We ran r2SCAN+rVV10 + harmonic transition-state theory on rescaled r2SCAN geometries and vibrations on chlorine diffusing interstitially in cubic ruthenium monosilicide in Pm3̄m (in 1 bar HCl + 1 bar H₂, dilute limit assumed, compound phases excluded) (remark: not checked against measurements; the small cell strains the interstitial, raising its energy; the small cell strains the saddle, raising its energy) and found that its log10 permeability in atoms/(m·s) at 100 °C is -125.5, its log10 permeability in atoms/(m·s) at 400 °C is -61.9 and its log10 permeability in atoms/(m·s) at 800 °C is -32.3.
When oxygen diffusing interstitially in cubic platinum in Fm3̄m (at 1 bar O₂, assuming a dilute solution and no compound formation) is calculated with r2SCAN+rVV10 + harmonic transition-state theory on rescaled r2SCAN geometries and vibrations (remark: the same calculation in r2SCAN missed its lab check on diffusivities; run without spin, though r2SCAN would give the crystal moments), the log10 permeability in atoms/(m·s) at 100 °C is -23.8, the log10 permeability in atoms/(m·s) at 400 °C is -5.0 and the log10 permeability in atoms/(m·s) at 800 °C is 3.8.
When hydrogen diffusing interstitially in hexagonal vanadium aluminum carbide in P6₃/mmc (quantum tunneling not included, direction of highest diffusivity, lying in the (001) plane, H₂ pressure of 1 bar, extrapolated from the dilute limit neglecting compound formation) is calculated with r2SCAN + harmonic transition-state theory (remark: not checked against measurements), the log10 permeability in atoms/(m·s) at 100 °C is 9.0, the log10 permeability in atoms/(m·s) at 400 °C is 13.4 and the log10 permeability in atoms/(m·s) at 800 °C is 15.5.
We ran RPBE + harmonic transition-state theory on rescaled r2SCAN geometries and vibrations on oxygen diffusing interstitially in tetragonal Ru₂Al₃ in I4/mmm (fastest direction, in the (001) plane, at 1 bar O₂, assuming a dilute solution and no compound formation) (remark: not checked against measurements; beyond the dilute limit, so only a formal value) and found that its log10 permeability in atoms/(m·s) at 100 °C is 22.3, its log10 permeability in atoms/(m·s) at 400 °C is 20.3 and its log10 permeability in atoms/(m·s) at 800 °C is 19.5.
We ran PBEsol + harmonic transition-state theory on rescaled r2SCAN geometries and vibrations on nitrogen diffusing interstitially in cubic trinickel silicide in Pm3̄m (in 1 bar NH₃ + 1 bar H₂, dilute limit assumed, compound phases excluded) (remark: not checked against measurements; reaching this path from the most stable site may cost more) and found that its log10 permeability in atoms/(m·s) at 100 °C is -29.0, its log10 permeability in atoms/(m·s) at 400 °C is -5.5 and its log10 permeability in atoms/(m·s) at 800 °C is 5.6.
We ran r2SCAN + harmonic transition-state theory on H migration by the interstitial mechanism in Al3Sc in Pm-3m (no tunneling, under 1 bar of H2, as if the solution stayed dilute and no compound formed) (remark: not checked against measurements) and found that its log10 permeability in atoms/(m·s) at 100 °C is 7.5, its log10 permeability in atoms/(m·s) at 400 °C is 12.7 and its log10 permeability in atoms/(m·s) at 800 °C is 15.2.
When carbon diffusing interstitially in tetragonal dititanium nitride in P4₂/mnm (C on the N site with that atom kicked out in the ground state, along the fastest diffusion direction, [001], CH₄ and H₂ at 1 bar each, assuming a dilute solution and no compound formation) is calculated with r2SCAN+rVV10 + harmonic transition-state theory on rescaled r2SCAN geometries and vibrations (remark: not checked against measurements; the lowest interstitial has a host atom off its site, which may take a high barrier to reach; in the undisturbed crystal it would dissolve less, bind to vacancies much more strongly and perhaps move faster; reaching this path from the most stable site may cost more; beyond the dilute limit, so only a formal value), the log10 permeability in atoms/(m·s) at 100 °C is 13.0, the log10 permeability in atoms/(m·s) at 400 °C is 19.4 and the log10 permeability in atoms/(m·s) at 800 °C is 22.6.
When nitrogen diffusing interstitially in cubic nickel monoaluminide in Pm3̄m (in 1 bar NH₃ + 1 bar H₂, dilute limit assumed, compound phases excluded) is calculated with PBEsol + harmonic transition-state theory on rescaled r2SCAN geometries and vibrations (remark: not checked against measurements), the log10 permeability in atoms/(m·s) at 100 °C is -12.1, the log10 permeability in atoms/(m·s) at 400 °C is 3.9 and the log10 permeability in atoms/(m·s) at 800 °C is 11.5.
When oxygen diffusing interstitially in hexagonal pentatitanium trisilicide in P6₃/mcm (fastest diffusion direction [001], 1 bar O₂, dilute limit assumed, compound formation neglected) is calculated with r2SCAN+rVV10 + harmonic transition-state theory on rescaled r2SCAN geometries and vibrations (remark: not checked against measurements; beyond the dilute limit, so only a formal value), the log10 permeability in atoms/(m·s) at 100 °C is 60.2, the log10 permeability in atoms/(m·s) at 400 °C is 40.9 and the log10 permeability in atoms/(m·s) at 800 °C is 32.1.
We ran PBEsol + harmonic transition-state theory on rescaled r2SCAN geometries and vibrations on fluorine diffusing interstitially in orthorhombic titanium monosilicide in Pnma (along the [010] axis of most rapid transport, exposed to HF and H₂ at 1 bar each, treated as a dilute solid solution with no compound precipitation) (remark: not checked against measurements) and found that its log10 permeability in atoms/(m·s) at 100 °C is -25.4, its log10 permeability in atoms/(m·s) at 400 °C is -6.3 and its log10 permeability in atoms/(m·s) at 800 °C is 2.6.
We ran PBEsol + harmonic transition-state theory on rescaled r2SCAN geometries and vibrations on chlorine diffusing interstitially in cubic titanium nitride in Fm3̄m (at rest Cl takes a site of N and pushes that atom out, under 1 bar each of HCl and H2, as if the solution stayed dilute and no compound formed) (remark: not checked against measurements; the small cell strains the interstitial, raising its energy; the small cell strains the saddle, raising its energy) and found that its log10 permeability in atoms/(m·s) at 100 °C is -145.1, its log10 permeability in atoms/(m·s) at 400 °C is -72.8 and its log10 permeability in atoms/(m·s) at 800 °C is -39.3.
We ran RPBE + harmonic transition-state theory on rescaled r2SCAN geometries and vibrations on hydrogen diffusing interstitially in cubic rhodium aluminide in Pm3̄m (over-barrier hopping only, P_H₂ = 1 bar, extrapolated from the dilute limit, compound precipitation ignored) (remark: not checked against measurements) and found that its log10 permeability in atoms/(m·s) at 100 °C is -4.6, its log10 permeability in atoms/(m·s) at 400 °C is 6.2 and its log10 permeability in atoms/(m·s) at 800 °C is 11.2.
When fluorine diffusing interstitially in cubic trinickel aluminide in Pm3̄m (at 1 bar F₂, assuming a dilute solution and no compound formation) is calculated with RPBE + harmonic transition-state theory on rescaled r2SCAN geometries and vibrations (remark: not checked against measurements; run without spin, though r2SCAN would give the crystal moments), the log10 permeability in atoms/(m·s) at 100 °C is -1.6, the log10 permeability in atoms/(m·s) at 400 °C is 7.2 and the log10 permeability in atoms/(m·s) at 800 °C is 11.3.
We ran RPBE + harmonic transition-state theory on rescaled r2SCAN geometries and vibrations on fluorine diffusing interstitially in cubic tungsten mononitride in Pm3̄m (at rest F takes a site of N and pushes that atom out, under 1 bar of F2, as if the solution stayed dilute and no compound formed) (remark: not checked against measurements; the lowest interstitial has a host atom off its site, which may take a high barrier to reach; in the undisturbed crystal it would dissolve less, bind to vacancies much more strongly and perhaps move faster; a lower path may have been missed; reaching this path from the most stable site may cost more) and found that its log10 permeability in atoms/(m·s) at 800 °C is -0.7.
When carbon diffusing interstitially in cubic niobium in Im3̄m (in 1 bar CH₄ + 1 bar H₂, dilute limit assumed, compound phases excluded) is calculated with RPBE + harmonic transition-state theory on rescaled r2SCAN geometries and vibrations (remark: the same calculation in r2SCAN missed its lab check on diffusivities; beyond the dilute limit, so only a formal value), the log10 permeability in atoms/(m·s) at 100 °C is 7.8, the log10 permeability in atoms/(m·s) at 400 °C is 16.8 and the log10 permeability in atoms/(m·s) at 800 °C is 21.1.
We ran RPBE + harmonic transition-state theory on rescaled r2SCAN geometries and vibrations on fluorine diffusing interstitially in cubic ruthenium aluminide in Pm3̄m (in 1 bar HF + 1 bar H₂, dilute limit assumed, compound phases excluded) (remark: not checked against measurements; rough, as the barrier is comparable to kT) and found that its log10 permeability in atoms/(m·s) at 100 °C is -37.8, its log10 permeability in atoms/(m·s) at 400 °C is -13.1 and its log10 permeability in atoms/(m·s) at 800 °C is -1.5.